{"formula": "bare Cu(111)", "case": "ordered monolayer of the thiol C12H10S (R-SH → RS* + ½ H2, R = biphenyl-4-yl)", "xc": "r²SCAN+rVV10 on rev-vdW-DF2 geometries", "remark": "not checked against measurements; without the metal adatoms that real thiolates bind; a small difference, which magnifies errors", "differential reaction energy per molecule from 3.64 to 4.55 molecules/nm² (negative = favorable) [eV]": -1.6, "differential reaction energy per molecule from 4.55 to 5.21 molecules/nm² (negative = favorable) [eV]": 1.0}
{"formula": "hydroxyl-terminated α-Al2O3(0001) (bridging OH, 15.3 nm⁻²)", "case": "ordered monolayer of the aminosilane C10H17NSi (O-H* + R-SiMe2(NMe2) → O-SiMe2R* + HNMe2, R = phenyl)", "xc": "rev-vdW-DF2", "remark": "not checked against measurements; a small difference, which magnifies errors", "differential reaction energy per molecule from 2.04 to 2.56 molecules/nm² (negative = favorable) [eV]": 1.0}